With DFT (r2SCAN), we obtain for intermetallic GdRu2 [P63/mmc, hexagonal] an average partial charge on gadolinium by Bader partitioning of 1.43 e and an average partial charge on ruthenium by Bader partitioning of -0.72 e.

Calculations on intermetallic Zn6InGa8 [R-3, rhombohedral] with DFT (r2SCAN) yield an average partial charge on zinc by Bader partitioning of 0.05 e, an average partial charge on indium by Bader partitioning of 0.31 e and an average partial charge on gallium by Bader partitioning of -0.07 e.

With DFT (r2SCAN), we obtain for titanium gold tin carbide (Ti4AuSnC2) [P-6m2, hexagonal] an average partial charge on titanium by Bader partitioning of 1.54 e, an average partial charge on gold by Bader partitioning of -1.14 e, an average partial charge on tin by Bader partitioning of -0.87 e and an average partial charge on carbon by Bader partitioning of -2.08 e.

Calculations on Sc6SnSe5 [C2/m] with DFT (r2SCAN) yield an average partial charge on scandium by Bader partitioning of 1.58 e, an average partial charge on tin by Bader partitioning of -1.79 e and an average partial charge on selenium by Bader partitioning of -1.54 e.

Calculations on RbMnPuBr6 [P-31c] with r2SCAN+U yield an average partial charge on rubidium by Bader partitioning of 0.88 e, an average partial charge on manganese by Bader partitioning of 1.37 e, an average partial charge on plutonium by Bader partitioning of 1.96 e and an average partial charge on bromine by Bader partitioning of -0.70 e.

With DFT (r2SCAN), we obtain for Pa2GeSbH2 [P-3m1, trigonal] an average partial charge on protactinium by Bader partitioning of 1.75 e, an average partial charge on germanium by Bader partitioning of -1.32 e, an average partial charge on antimony by Bader partitioning of -1.05 e and an average partial charge on hydrogen by Bader partitioning of -0.57 e.

With DFT (r2SCAN), we obtain for intermetallic Hf4NiPt [I422, tetragonal] an average partial charge on hafnium by Bader partitioning of 0.89 e, an average partial charge on nickel by Bader partitioning of -1.28 e and an average partial charge on platinum by Bader partitioning of -2.26 e.

With r2SCAN+rVV10, we obtain for Sb4As3Se [Pm, monoclinic] an average partial charge on antimony by Bader partitioning of 0.50 e, an average partial charge on arsenic by Bader partitioning of -0.47 e and an average partial charge on selenium by Bader partitioning of -0.60 e.

With DFT (r2SCAN), we obtain for intermetallic La2Pt4AgGa3 [P-4m2, tetragonal] an average partial charge on lanthanum by Bader partitioning of 1.67 e, an average partial charge on platinum by Bader partitioning of -1.12 e, an average partial charge on silver by Bader partitioning of -0.13 e and an average partial charge on gallium by Bader partitioning of 0.42 e.

Calculations on radium nickel sulfide (RaNi2S4) [P21/m, monoclinic] with DFT (r2SCAN) yield an average partial charge on radium by Bader partitioning of 1.53 e, an average partial charge on nickel by Bader partitioning of 0.52 e and an average partial charge on sulfur by Bader partitioning of -0.64 e.

Calculations on MgNiPd6 [P4/mmm] with DFT (r2SCAN) yield an average partial charge on magnesium by Bader partitioning of 1.62 e, an average partial charge on nickel by Bader partitioning of 0.39 e and an average partial charge on palladium by Bader partitioning of -0.33 e.

With r2SCAN+rVV10, we obtain for C18H13Cl2NO2 [P-1, triclinic] an average partial charge on carbon by Bader partitioning of 0.18 e, an average partial charge on hydrogen by Bader partitioning of 0.07 e, an average partial charge on oxygen by Bader partitioning of -1.18 e, an average partial charge on nitrogen by Bader partitioning of -1.29 e and an average partial charge on chlorine by Bader partitioning of -0.24 e.

With r2SCAN+rVV10, we obtain for manganese rhodium telluride (Mn2RhTe6) [P-31m, trigonal] an average partial charge on manganese by Bader partitioning of 0.83 e, an average partial charge on rhodium by Bader partitioning of -0.14 e and an average partial charge on tellurium by Bader partitioning of -0.25 e.

Calculations on intermetallic Ca5Au4Ga [P4/mmm, tetragonal] with DFT (r2SCAN) yield an average partial charge on calcium by Bader partitioning of 1.37 e, an average partial charge on gold by Bader partitioning of -1.40 e and an average partial charge on gallium by Bader partitioning of -1.28 e.

Calculations on B20 rhenium monosilicide with DFT (r2SCAN) yield an average partial charge on rhenium by Bader partitioning of -0.46 e and an average partial charge on silicon by Bader partitioning of 0.46 e.

With DFT (r2SCAN), we obtain for Gd2Pd2O7 [Fd-3m] an average partial charge on gadolinium by Bader partitioning of 2.19 e, an average partial charge on palladium by Bader partitioning of 1.52 e and an average partial charge on oxygen by Bader partitioning of -1.06 e.

Calculations on potassium titanium sulfide (KTi6S8) [P-3, trigonal] with DFT (r2SCAN) yield an average partial charge on potassium by Bader partitioning of 0.86 e, an average partial charge on titanium by Bader partitioning of 1.59 e and an average partial charge on sulfur by Bader partitioning of -1.30 e.

Calculations on intermetallic NbW6Mo [Cmmm, orthorhombic] with DFT (r2SCAN) yield an average partial charge on niobium by Bader partitioning of 0.82 e, an average partial charge on tungsten by Bader partitioning of -0.16 e and an average partial charge on molybdenum by Bader partitioning of 0.12 e.

Calculations on iron chromium telluride (FeCr2Te4) [C2/m, monoclinic] with DFT (r2SCAN) yield an average partial charge on iron by Bader partitioning of 0.72 e, an average partial charge on chromium by Bader partitioning of 0.99 e and an average partial charge on tellurium by Bader partitioning of -0.67 e.

Calculations on barium cobalt oxide (Ba3Co2O8) [R-3m, rhombohedral] with r2SCAN+U yield an average partial charge on barium by Bader partitioning of 1.64 e, an average partial charge on cobalt by Bader partitioning of 1.62 e and an average partial charge on oxygen by Bader partitioning of -1.02 e.

With DFT (r2SCAN), we obtain for calcium palladium zinc silicide (CaPdZnSi2) [I-4m2, tetragonal] an average partial charge on calcium by Bader partitioning of 1.39 e, an average partial charge on palladium by Bader partitioning of -0.84 e, an average partial charge on zinc by Bader partitioning of 0.15 e and an average partial charge on silicon by Bader partitioning of -0.35 e.

With DFT (r2SCAN), we obtain for PbIr4S8 [C2] an average partial charge on lead by Bader partitioning of 1.01 e, an average partial charge on iridium by Bader partitioning of 0.61 e and an average partial charge on sulfur by Bader partitioning of -0.43 e.

Calculations on hydrated lime-II with DFT (r2SCAN) yield an average partial charge on calcium by Bader partitioning of 1.62 e, an average partial charge on oxygen by Bader partitioning of -1.36 e and an average partial charge on hydrogen by Bader partitioning of 0.55 e.

Calculations on lanthanum zinc silicide (La4ZnSi) [F-43m, cubic] with DFT (r2SCAN) yield an average partial charge on lanthanum by Bader partitioning of 0.81 e, an average partial charge on zinc by Bader partitioning of -1.20 e and an average partial charge on silicon by Bader partitioning of -1.85 e.